Relaxed structures from a DFT study of one impact of a neutral 25 eV Ar atom on Si(111), with one H on each top Si atom; incident along the normal, on a line that passes 1.72 Å from H 1.5 Å above the top and 1.72 Å from Si at the top

They can include metastable forms, forms that only their symmetry keeps from distorting, and reference structures, such as a clean host or a free molecule. Many lattices were held, and may come from another functional. Learned potentials proposed many of the starting structures, and made any amorphous part.

A slab (18 H and 72 Si atoms), relaxed in r2SCAN with the first 27 atoms held:
90
Lattice="5.7655 9.9861 0 -11.531 0 0 0 0 27.2" pbc="T T F"
H -9.609 1.11 2
H -5.766 1.11 2
H -1.922 1.11 2
H -7.687 4.438 2
H -3.844 4.438 2
H 0 4.438 2
H -5.766 7.767 2
H -1.922 7.767 2
H 1.922 7.767 2
Si -9.609 1.11 3.496
Si -5.766 1.11 3.496
Si -1.922 1.11 3.496
Si -7.687 4.438 3.496
Si -3.844 4.438 3.496
Si 0 4.438 3.496
Si -5.766 7.767 3.496
Si -1.922 7.767 3.496
Si 1.922 7.767 3.496
Si -7.687 0 4.28
Si -3.844 0 4.28
Si 0 0 4.28
Si -5.766 3.329 4.28
Si -1.922 3.329 4.28
Si 1.922 3.329 4.28
Si -3.844 6.657 4.28
Si 0 6.657 4.28
Si 3.844 6.657 4.28
Si -7.688 0.001 6.629
Si -3.844 0.001 6.629
Si -0.001 0.001 6.63
Si -5.766 3.33 6.629
Si -1.922 3.33 6.629
Si 1.922 3.33 6.629
Si -3.844 6.659 6.629
Si 0 6.659 6.629
Si 3.843 6.659 6.629
Si -7.687 2.218 7.414
Si -3.844 2.218 7.414
Si 0 2.218 7.414
Si -5.766 5.547 7.414
Si -1.922 5.547 7.415
Si 1.922 5.547 7.415
Si -3.844 8.876 7.414
Si 0 8.876 7.414
Si 3.843 8.876 7.414
Si -7.688 2.22 9.765
Si -3.844 2.22 9.765
Si 0 2.22 9.765
Si -5.766 5.549 9.765
Si -1.923 5.549 9.765
Si 1.921 5.549 9.765
Si -3.844 8.878 9.765
Si -0.001 8.878 9.765
Si 3.843 8.878 9.765
Si -9.609 1.108 10.55
Si -5.766 1.108 10.549
Si -1.922 1.108 10.55
Si -7.688 4.437 10.549
Si 0 4.437 10.55
Si -5.766 7.766 10.55
Si -1.922 7.766 10.549
Si 1.922 7.766 10.55
Si -3.844 4.437 10.55
Si -9.61 1.111 12.902
Si -5.766 1.11 12.901
Si -1.922 1.111 12.901
Si -7.688 4.44 12.9
Si -3.844 4.44 12.902
Si -0.001 4.439 12.902
Si -5.766 7.768 12.901
Si -1.922 7.768 12.901
Si 1.922 7.768 12.902
Si -5.767 3.327 13.662
Si -1.922 3.327 13.663
Si 1.922 3.328 13.663
Si -3.844 6.656 13.663
Si 0 6.656 13.663
Si 3.844 6.656 13.663
Si -1.922 9.984 13.663
Si 1.922 9.985 13.663
Si 5.765 9.985 13.663
H -3.844 0.001 15.158
H -0.001 0 15.158
H -5.768 3.328 15.158
H -1.922 3.328 15.159
H 1.922 3.329 15.158
H -3.844 6.658 15.158
H -0.001 6.657 15.158
H 3.844 6.656 15.158
H -1.922 9.985 15.158

A slab after an impact (1 Ar, 18 H and 72 Si atoms), relaxed in r2SCAN with the first 27 atoms held:
91
Lattice="5.7655 9.9861 0 -11.531 0 0 0 0 27.2" pbc="T T F"
H -9.609 1.11 2
H -5.766 1.11 2
H -1.922 1.11 2
H -7.687 4.438 2
H -3.844 4.438 2
H 0 4.438 2
H -5.766 7.767 2
H -1.922 7.767 2
H 1.922 7.767 2
Si -9.609 1.11 3.496
Si -5.766 1.11 3.496
Si -1.922 1.11 3.496
Si -7.687 4.438 3.496
Si -3.844 4.438 3.496
Si 0 4.438 3.496
Si -5.766 7.767 3.496
Si -1.922 7.767 3.496
Si 1.922 7.767 3.496
Si -7.687 0 4.28
Si -3.844 0 4.28
Si 0 0 4.28
Si -5.766 3.329 4.28
Si -1.922 3.329 4.28
Si 1.922 3.329 4.28
Si -3.844 6.657 4.28
Si 0 6.657 4.28
Si 3.844 6.657 4.28
Si -7.695 0.008 6.633
Si -3.884 0.003 6.636
Si -1.95 3.327 6.636
Si 1.882 3.3 6.64
Si -7.688 6.649 6.649
Si 0.031 6.636 6.641
Si -3.729 6.723 6.554
Si 5.729 9.972 6.637
Si -5.781 3.374 6.659
Si -5.632 5.674 7.292
Si -7.732 2.203 7.446
Si -3.883 2.225 7.422
Si -0.051 2.189 7.436
Si -1.897 5.54 7.439
Si -3.862 8.89 7.419
Si -0.024 8.851 7.429
Si 3.794 8.864 7.418
Si 1.934 5.496 7.469
Si -4.941 6.211 9.5
Si -7.915 1.858 9.785
Si -0.157 2.134 9.788
Si -3.976 2.276 9.774
Ar -6.657 4.347 9.789
Si 1.818 5.392 9.826
Si -1.853 5.527 9.798
Si -3.954 8.667 9.772
Si -0.035 8.817 9.786
Si 3.661 8.855 9.77
Si -5.858 1.049 10.579
Si -2.108 1.082 10.564
Si -0.067 4.309 10.624
Si -3.752 4.5 10.572
Si 1.827 7.613 10.592
Si -1.96 7.716 10.578
Si -9.865 0.965 10.684
Si -6.009 7.801 10.679
Si -8.968 3.535 11.064
Si -5.911 1.009 12.929
Si -2.094 1.027 12.918
Si -4.004 4.387 12.9
Si -2.05 7.684 12.927
Si 1.768 7.657 12.937
Si -9.823 0.973 13.046
Si -0.15 4.31 12.988
Si -5.961 7.641 13.005
Si -7.983 4.186 13.112
Si -5.913 3.227 13.673
Si -2.112 3.237 13.702
Si -0.154 6.543 13.708
Si 3.639 6.467 13.694
Si -3.982 6.584 13.689
Si -2.07 9.887 13.711
Si 1.77 9.876 13.688
Si 5.534 9.852 13.767
Si 1.644 3.138 13.975
H -5.783 3.229 15.163
H -2.145 3.199 15.196
H 3.65 6.502 15.19
H -3.961 6.59 15.184
H -0.134 6.581 15.204
H -2.008 9.875 15.205
H 1.79 9.883 15.183
H 5.451 9.89 15.26
H 1.457 3.053 15.462
